DFT (PBEsol) gives BaAg2SiS4 (I222) (remark: doubtful) a static relative permittivity of 12.
DFT (PBEsol) predicts that SrB2Te4 (Cccm) has a V/N of 27 Å3/atom.
r2SCAN meta-GGA predicts that manganese diphosphide (P6/mmm) (remark: not the ground state) has a crystallographic density D_x of 4.347 g/cm³, an average nearest-neighbor distance ⟨d_NN⟩ of 2.582 Å, a unit-cell edge length a of 4.354 Å, a c-axis length of 2.720 Å and an average of the 3 shortest interatomic distances from the P site of 2.514 Å.
DFT-LDA predicts that LaSc2Ga2 (I4/mmm) has a density of states within about 0.2 eV of the Fermi energy of 0.922 states/eV per atom.
HSE06 hybrid DFT predicts that ScNb2Pt6Ni3 (C2/m) has a ΔE_f of -0.7 eV per atom.
DFT (PBEsol) predicts that CsNa2ScP2O8 (P-3m1) has a static relative permittivity of 15.
HSE06 hybrid DFT predicts that Sc2AlN3 (C2/m) has a calculated direct band gap of 2.416 eV.
r2SCAN meta-GGA gives Y2Al (I4/mcm) a V/N of 28 Å3/atom.
GFN1-xTB (tight binding) predicts that spinel MgTi2O4 (under biaxial strain of +3% in the (110) plane) has a density of states within about 0.4 eV of the Fermi energy of 1.175 states/eV per atom, an energy difference ΔE with respect to the unstrained lattice of 9.969 meV/atom and a mean in-plane stress σ_∥ (positive = tensile) of 5.430 GPa.
rVV10 predicts that W4S7Se (Cm) has a softest optical mode frequency at q = 0 (negative if unstable) of 23.36 cm⁻¹.
HSEsol+SOC predicts that ordered Mg0.5Zn0.5Te (I-42d) (under biaxial strain of -0.5% in the (110) plane) has a calculated direct band gap of 2.439 eV, an energy difference ΔE with respect to the unstrained lattice of 0.349 meV/atom and a mean in-plane stress σ_∥ (positive = tensile) of -0.369 GPa.
r2SCAN meta-GGA gives NaSr2AcTeSe3 (Pm) a highest Γ-point phonon frequency of the simulation cell of 168.0 cm⁻¹ and a mixing energy relative to NaSr2AcTe4 and NaSr2AcSe4 in the P2/m structure of 3.985 meV/atom.
MACE-MPA-0 (machine-learned potential) gives HfZr5C3N3 (P3m1) a softest optical mode frequency at q = 0 (negative if unstable) of 68.84 cm⁻¹.
HSE06 hybrid DFT predicts that titanium tin carbide (R3m) has a calculated electronic band gap of 0.0 eV.
HISS gives Ba2N2H (C2/c) (remark: doubtful: the k-mesh, or the interpolation on it, may be too coarse) a density of states within about 0.2 eV of the Fermi energy of 0.133 states/eV per atom.
r2SCAN meta-GGA predicts that Sb2Ga2Al3As7 (R3m) has a V/N of 26 Å3/atom.